Simulation summary

GFN1-xTB (tight binding) gives rock-salt lead(II) telluride [Fm-3m] (ε_[001] = +1.2%, uniaxial) an E(ε) − E(0) of 4.207 meV/atom and an applied uniaxial stress (σ > 0 for tension) of 3.609 GPa. DFT-LDA predicts that SnSi2 [I-4m2] (-1.5% biaxial strain in the (001) plane) has an E(ε) − E(0) of 4.569 meV/atom and a mean biaxial stress (tension positive) of -2.105 GPa. DFT (PBE) predicts that monoclinic Ga<sub>3</sub>PAs<sub>2</sub> [Cm] (ε_[010] = +1%, uniaxial) has an E(ε) − E(0) of 0.784 meV/atom and an applied uniaxial stress (σ > 0 for tension) of 1.098 GPa. r2SCAN meta-GGA predicts that Ca3Pb [Pm-3m] (+2% biaxial strain in the (110) plane, other dimensions held) has an E(ε) − E(0) of 5.710 meV/atom and a mean biaxial stress (tension positive) of 1.430 GPa. PET-MAD-S 1.6+D3(BJ) (machine-learned potential) predicts that rhombohedral AsI<sub>3</sub> (arsenic(III) iodide) [R-3] (+2% [1-100] uniaxial strain, lateral dimensions fixed) has an E(ε) − E(0) of 1.005 meV/atom and an applied uniaxial stress (σ > 0 for tension) of 0.399 GPa. DFT-LDA predicts that tetragonal Na<sub>2</sub>HgO<sub>2</sub> [I4/mmm] (biaxially strained by +2.4% in the (001) plane, cell otherwise fixed) has an E(ε) − E(0) of 6.086 meV/atom and a mean biaxial stress (tension positive) of 2.668 GPa. PET-OMAD-S (machine-learned potential) gives tetragonal ordered AlAs<sub>0.5</sub>P<sub>0.5</sub> [P-4m2] (ε_[001] = +1.5%, uniaxial) an E(ε) − E(0) of 1.116 meV/atom and an applied uniaxial stress (σ > 0 for tension) of 1.104 GPa. CHGNet 0.3.0 (machine-learned potential) gives hexagonal TiPdGe [P-62m] (ε_[11-20] = -3%, uniaxial) an E(ε) − E(0) of 2.680 meV/atom and an applied uniaxial stress (σ > 0 for tension) of -1.876 GPa. GFN1-xTB (tight binding) predicts that rhombohedral ordered In<sub>0.5</sub>Ga<sub>0.5</sub>P<sub>0.75</sub>As<sub>0.25</sub> [R3m] (ε_[0001] = +1.5%, uniaxial) has an E(ε) − E(0) of 1.758 meV/atom and an applied uniaxial stress (σ > 0 for tension) of 1.531 GPa. DFT (PBEsol) gives orthorhombic ordered Sn<sub>0.75</sub>Ge<sub>0.25</sub>O<sub>2</sub> [Pmmm] (-1.5% equibiaxial strain in (001)) (remark: doubtful) an E(ε) − E(0) of 9.952 meV/atom. rev-vdW-DF2 predicts that h-boron nitride (ε_[11-20] = +1.2%, uniaxial) has an E(ε) − E(0) of 3.248 meV/atom and an applied uniaxial stress (σ > 0 for tension) of 9.707 GPa. PET-MAD-S 1.6 (machine-learned potential) predicts that rhombohedral Sn<sub>3</sub>Si<sub>4</sub>Ge<sub>7</sub> [R3m] (+0.8% equibiaxial strain in (0001)) has an E(ε) − E(0) of 1.295 meV/atom and a mean biaxial stress (tension positive) of 1.065 GPa. DFT (PBEsol) predicts that InAlO3 [R3c] (+1.5% biaxial strain in the (11-20) plane) has an E(ε) − E(0) of 4.312 meV/atom and a mean biaxial stress (tension positive) of 4.639 GPa. MACE-MPA-0 (machine-learned potential) predicts that cubic ordered Si<sub>0.5</sub>Sn<sub>0.5</sub> [Fm-3m] (biaxially strained by +1.5% in the (001) plane, cell otherwise fixed) has an E(ε) − E(0) of 4.819 meV/atom and a mean biaxial stress (tension positive) of 2.197 GPa. PET-OMAD-S (machine-learned potential) predicts that Mo<sub>2</sub>GaC MAX phase (biaxially strained by +2.4% in the (0001) plane, cell otherwise fixed) has an E(ε) − E(0) of 16.80 meV/atom and a mean biaxial stress (tension positive) of 8.293 GPa. GFN1-xTB (tight binding) gives orthorhombic ordered Sn<sub>0.5</sub>Ge<sub>0.5</sub> [Pmma] (ε_[100] = -1.6%, uniaxial) an E(ε) − E(0) of 0.798 meV/atom and an applied uniaxial stress (σ > 0 for tension) of -0.777 GPa. PET-MAD-S 1.6 (machine-learned potential) predicts that GeSnO4 [P21/c] (+0.8% biaxial strain in the (001) plane) has an E(ε) − E(0) of 1.497 meV/atom and a mean biaxial stress (tension positive) of 2.773 GPa. SevenNet-l3i5 (machine-learned potential) gives hexagonal RbNiCl<sub>3</sub> (rubidium nickel trichloride) [P6<sub>3</sub>/mmc] (-1.5% equibiaxial strain in (0001)) an E(ε) − E(0) of 1.611 meV/atom and a mean biaxial stress (tension positive) of -0.690 GPa. DFT (PBE) predicts that monoclinic Cu<sub>2</sub>SnS<sub>3</sub> (dicopper tin trisulfide) [Cc] (+1.2% equibiaxial strain in (001)) has an E(ε) − E(0) of 2.143 meV/atom and a mean biaxial stress (tension positive) of 1.487 GPa. r2SCAN+D4 gives trigonal elemental selenium [P3<sub>2</sub>21] (+0.8% equibiaxial strain in (10-10)) an E(ε) − E(0) of 0.476 meV/atom and a mean biaxial stress (tension positive) of 0.363 GPa. DFT (PBE) gives In3GaO6 [R3] (+3% biaxial strain in the (0001) plane) (remark: doubtful) an E(ε) − E(0) of 20.96 meV/atom. MACE-MPA-0 (machine-learned potential) gives anti-NiAs-type niobium mononitride (-0.8% equibiaxial strain in (0001)) an E(ε) − E(0) of 2.447 meV/atom and a mean biaxial stress (tension positive) of -4.542 GPa. PW91 predicts that zinc-blende CdTe [F-43m] (-1% biaxial strain in the (001) plane) has an E(ε) − E(0) of 0.875 meV/atom and a mean biaxial stress (tension positive) of -0.386 GPa. GFN1-xTB (tight binding) predicts that tetragonal ordered InP<sub>0.5</sub>As<sub>0.5</sub> [P-4m2] (+2% equibiaxial strain in (100)) has an E(ε) − E(0) of 6.275 meV/atom and a mean biaxial stress (tension positive) of 1.860 GPa.